Simulation summary

According to optB88-vdW, silver(III) oxide [Fdd2, No. 43] has a calculated widest gap near the Fermi level of 0.383 eV and a calculated gap between filled and empty levels of 0.383 eV.
According to r²SCAN, Cs4KH5 [R-3m, No. 166] has a formation energy of -0.26 eV per atom.
According to r²SCAN+D3(BJ), Ge3As2P [C2/m] has a lattice constant a of 15.78 Å, a lattice constant b of 3.728 Å and a lattice constant c of 9.504 Å.
At the HISS level, Pt5NiGeSi2 [Amm2, No. 38] shows a density of states within about 0.2 eV of the Fermi level of 0.144 states/eV per atom.
At the LDA+SOC level, a free-standing 2D crystal of RhTeBr [P3m1, No. 156] (3 layers thick) (remark: doubtful) shows an electron affinity of 4.22 eV.
According to MEAM (force field), Pt5Al [P-62m] has a volume of 14.7 Å³ per atom.
According to HSE, the As_O defect (site 2 of 2) in paramelaconite (Cu4O3) (with 8.33% arsenic) (remark: doubtful) has a net spin moment of the cell of 3 μB and a largest spin moment on one atom of 0.686 μB.
At the GGA-PBEsol level, the PdCu3Ga3(0001) surface [P6_3/m, No. 176] (6.3 Å thick film) shows a work function of 4.58 eV.